{"compound": "hexagonal barium disilicide", "space_group": "P6/mmm, hexagonal", "method": "AM05", "computed band gap [eV]": 0.00, "experiment": "BaSi2 (phase not stated): band gap = 1.3 eV (indirect, approximate)"}
{"compound": "tetragonal ordered Ga0.4Al0.6As", "space_group": "I-4m2, tetragonal", "method": "HSE06 hybrid DFT", "computed band gap [eV]": 1.99}
{"compound": "tetragonal YRh2B2C", "space_group": "I4/mmm, tetragonal", "method": "HSE12", "computed band gap [eV]": 0.00}
{"compound": "cubic intermetallic Mn2IrSn", "space_group": "F-43m, cubic", "method": "PBEsol+DMFT", "remark": "not the ground state", "computed band gap [eV]": 0.00}
{"compound": "orthorhombic intermetallic Cu2Al", "space_group": "Cmmm, orthorhombic", "method": "vdW-DF-C09", "computed band gap [eV]": 0.00}
{"compound": "chalcopyrite CuBSe2", "system": "+0.5% biaxial strain in the (001) plane", "method": "HSE12", "computed band gap [eV]": 2.68}
{"compound": "tetragonal ordered BaS0.5Te0.5", "space_group": "P4/mmm, tetragonal", "method": "DD-RSH-CAM", "computed band gap [eV]": 2.94}
{"compound": "monoclinic intermetallic CuCo2Ni2", "space_group": "C2/m, monoclinic", "method": "HSEsol", "remark": "doubtful: the cell isn't fully relaxed", "computed band gap [eV]": 0.00}
{"compound": "tetragonal Si5CGe4", "space_group": "I-4m2, tetragonal", "system": "+3.6% shear strain between [110] and [001]", "method": "GGA-PBEsol", "computed band gap [eV]": 0.00}
{"compound": "trigonal GeSi2", "space_group": "P-3m1, trigonal", "system": "at 0.5 GPa", "method": "HSE06 hybrid DFT", "computed band gap [eV]": 1.10}
{"compound": "monoclinic MgBiS2I", "space_group": "C2/m, monoclinic", "method": "r²SCANh", "computed band gap [eV]": 2.56}
{"compound": "ZrNbSe4", "space_group": "I-4m2", "system": "-1.5% uniaxial strain along [001], other dimensions held", "method": "TASK", "computed band gap [eV]": 0.00}
{"compound": "PbO", "space_group": "I4/m", "system": "+3.6% shear strain between [100] and [001]", "method": "HSE06 hybrid DFT", "remark": "doubtful: the k-points may have missed a band edge, or a crossing of bands", "computed band gap [eV]": 2.09, "experiment": "unstrained PbO (litharge (α, tetragonal), P4/nmm): band gap = 1.9 eV"}
{"compound": "monoclinic RbCdClBr2", "space_group": "P2_1/m, monoclinic", "method": "HSE06 hybrid DFT", "computed band gap [eV]": 4.25}
{"compound": "famatinite Cu3SbS4", "space_group": "I-42m", "method": "r²SCAN+SOC", "computed band gap [eV]": 0.00, "experiment": "band gap = 0.74 eV (famatinite, 298 K)"}
{"compound": "cubic intermetallic ZrPtNi4", "space_group": "F-43m, cubic", "system": "at 5 GPa", "method": "rSCAN", "computed band gap [eV]": 0.00}